{"compound": "a-HfO₂ slab with 6.7 surface OH per nm²", "system": "(1-ethyl-1,4-cyclohexadiene)(ethylbenzene)ruthenium adsorbed, supercell area of 1.19 nm²", "method": "ωB97M-V//r²SCAN+rVV10", "remark": "not checked against measurements; crowded by its periodic images; one patch of a glass that a learned potential made", "molecular adsorption energy (negative if bound) [eV]": -1.55}
{"compound": "a-Al₂O₃ slab with 7.2 surface OH per nm²", "system": "tetrakis(dimethylamido)zirconium adsorbed, supercell area of 1.11 nm²", "method": "rev-vdW-DF2//r²SCAN+rVV10", "remark": "not checked against measurements; crowded by its periodic images; includes a surface proton's move; one patch of a glass that a learned potential made; the slab has a lower form", "molecular adsorption energy (negative if bound) [eV]": -1.84}
{"compound": "amorphous SiO2 with 4.1 OH per nm²", "system": "tetrakis(dimethylamido)zirconium adsorbed on a full inhibitor layer of (dimethylamino)trimethylsilane (bound by SiMe3(NMe2) + H* → SiC3H9* + C2H7N; 2.8 per nm²), less one molecule per cell,, 1.45 nm² cell", "method": "r²SCAN+rVV10", "remark": "not checked against measurements; one patch of a glass that a learned potential made; the slab has a lower form", "molecular adsorption energy (negative if bound) [eV]": -0.77}
{"compound": "Ru (0001), bare", "system": "tetrakis(dimethylamido)titanium adsorbed on a full inhibitor layer of butanethiol (bound by BuSH → C4H9S* + ½ H2; 5.7 per nm²), supercell area of 1.57 nm²", "method": "rev-vdW-DF2//r²SCAN+rVV10", "remark": "not checked against measurements", "molecular adsorption energy (negative if bound) [eV]": -0.52}
{"compound": "amorphous Si3N4 with 4.3 NH2 and 4.3 NH per nm²", "system": "HfCl4 adsorbed on a full inhibitor layer of benzenethiol (bound by PhSH + NH2* → C6H5S* + NH3; 3.4 per nm²), 1.16 nm² cell", "method": "rev-vdW-DF2//r²SCAN+rVV10", "remark": "not checked against measurements; one patch of a glass that a learned potential made; the slab has a lower form", "molecular adsorption energy (negative if bound) [eV]": -0.40}
{"compound": "W (110), bare", "system": "MoCl5 adsorbed on a full inhibitor layer of benzenethiol (bound by PhSH → C6H5* + S* + ½ H2; 2.0 per nm²), supercell area of 1.48 nm²", "method": "rev-vdW-DF2//r²SCAN+rVV10", "remark": "not checked against measurements; the inhibitors move aside, over an unknown barrier", "molecular adsorption energy (negative if bound) [eV]": -1.83}
{"compound": "amorphous MoO3 with 4.1 OH per nm² (a model of molybdenum's native oxide)", "system": "MoCl5 adsorbed on a full inhibitor layer of ethanol (bound by EtOH + OH* → C2H5O* + H2O; 3.4 per nm²), less one molecule per cell,, 1.46 nm² cell", "method": "rev-vdW-DF2//r²SCAN+rVV10", "remark": "not checked against measurements; one patch of a glass that a learned potential made", "molecular adsorption energy (negative if bound) [eV]": -1.34}
{"compound": "pristine TiN(100)", "system": "bis(ethylbenzene)molybdenum adsorbed on a full inhibitor layer of 3-hexyne (bound by hexyne → C6H9* + ½ H2; 2.8 per nm²), supercell area of 1.78 nm²", "method": "optB88-vdW//r²SCAN+rVV10", "remark": "not checked against measurements; a structure isn't fully relaxed; its electronic state is in doubt", "molecular adsorption energy (negative if bound) [eV]": -1.03}
{"compound": "hydroxylated monoclinic ZrO₂(1̄11) with 4.5 bridging OH nm⁻²", "system": "MoO2Cl2 adsorbed on a full inhibitor layer of butylphosphonic acid (bound by BuPO3H2 + OH* → PC4H10O3* + H2O; 4.5 per nm²), supercell area of 1.33 nm²", "method": "HSE06-D3(BJ)//r²SCAN+rVV10", "remark": "not checked against measurements; the reference layer relaxed to a lower form", "molecular adsorption energy (negative if bound) [eV]": -0.61}
{"compound": "a-TiO₂ slab with 4.1 surface OH per nm²", "system": "MoCl5 adsorbed on a full inhibitor layer of 3-hexyne (bound by hexyne + H* → C6H11*; 2.7 per nm²), supercell area of 1.46 nm²", "method": "HSE06-D3(BJ)//r²SCAN+rVV10", "remark": "not checked against measurements; one patch of a glass that a learned potential made", "molecular adsorption energy (negative if bound) [eV]": -1.31}
{"compound": "Mo (110), bare", "system": "tricarbonyl(trimethylenemethane)ruthenium adsorbed on a full inhibitor layer of butanethiol (bound by BuSH → C4H9S* + ½ H2; 5.9 per nm²), supercell area of 1.54 nm²", "method": "optB88-vdW//r²SCAN+rVV10", "remark": "not checked against measurements", "molecular adsorption energy (negative if bound) [eV]": -0.48}
{"compound": "Cu (111), bare", "system": "pentakis(dimethylamido)tantalum adsorbed on a full inhibitor layer of butanethiol (bound by BuSH → C4H9S* + ½ H2; 6.1 per nm²), less one molecule per cell,, supercell area of 1.48 nm²", "method": "rev-vdW-DF2//r²SCAN+rVV10", "remark": "not checked against measurements", "molecular adsorption energy (negative if bound) [eV]": -0.49}
{"compound": "AlN(0001) with 75% of the surface Al atoms bearing NH₂ and 25% bearing NH₃", "system": "dichlorobis(cyclopentadienyl)hafnium adsorbed, supercell area of 1.00 nm²", "method": "r²SCAN+rVV10", "remark": "not checked against measurements; the polar slab has an unscreened field", "molecular adsorption energy (negative if bound) [eV]": -0.75}
{"compound": "dimerized (100) face of Si₀.₅Ge₀.₅ (2×1 reconstruction, every dimer atom singly Cl-terminated)", "system": "AsH3 adsorbed, supercell area of 1.22 nm²", "method": "optB88-vdW//r²SCAN+rVV10", "remark": "not checked against measurements; one random arrangement of the alloy", "molecular adsorption energy (negative if bound) [eV]": -0.20}